Calculated properties

HSE03 run on RbAcSeTe in R3m, on the lattice of KAcSeTe finished: theoretical energy gap = 2.5 eV
PBEsol run on LiTl2GaF6 in P-3m1, no. 164 (remark: doubtful) finished: reciprocal of the direction-averaged inverse hole effective mass = 1.576 m0
r2SCAN run on In3AlAs4 in P3m1, -0.75% biaxial strain in the (0001) plane (remark: without LO-TO splitting) finished: ω_max(Γ) = 356 cm-1
HSE06 run on Bi4Al3N7 in R3m, no. 160 finished: theoretical energy gap = 0.0 eV